Computed values

Si on Hf's site next to interstitial Cu in monoclinic HfO2 (space group P21/c) (charge +2, spin 1/2, about C1 symmetry, nucleus: Si with 5 O at 1.65 to 1.84 Å and 1 Cu at 2.52 Å, part of the defect, 2.52 Å from the atom with the most spin) was studied in DD-PBE0 on HSE06 geometries, where its net spin on the atom (in its Voronoi cell) equals -0.004 electrons. The reaction O-SiMe(NMe2)2* + NH3 → O-SiMe(NH2)(NMe2)* + HNMe2 (co-reactant's ligand exchange; following O-H* + SiMe(NMe2)3 → O-SiMe(NMe2)2* + HNMe2; the grafted Si is bonded to one O of the surface) on (101)-oriented alpha-cristobalite SiO<sub>2</sub> with a silanol number of 4.9 OH/nm2 (all single silanols) (1.63 nm² supercell) was studied in r2SCAN+rVV10, where its highest occupied level of the slab (after the step, with any gaseous product gone, relative to vacuum) equals -5.91 eV, its lowest unoccupied level of the slab (after the step, with any gaseous product gone, relative to vacuum) equals -0.87 eV and its change in the cell's outward dipole (after the step, with any gaseous product gone, from the surface before the step) equals 0.13 e Å.